compound & space group & theory & result \\
\hline
KAuF5 & P-1, #2 & r²SCAN & formation energy -1.79 eV atom⁻¹ \\
Hf3Pt12Au & P4/mmm, #123 & r²SCAN & atomic volume 16.0 A^3/atom \\
MoAt3 & P63/mcm, #193 & r2SCAN+rVV10 shifted to the HSE06 gap & theoretical excess of the optical onset over the energy gap 0.05 eV; direct absorption edge (α = 10 μm⁻¹) 2.30 eV; α_direct at λ = 589 nm 0.00 per μm; ideal solar cell efficiency for a 0.5 μm thick absorber with direct absorption only 18.7 % \\
PdPt14Al & Amm2, #38 & r²SCAN & average partial charge on palladium by Bader partitioning -0.07 e; average partial charge on platinum by Bader partitioning -0.15 e; average partial charge on aluminum by Bader partitioning 2.15 e \\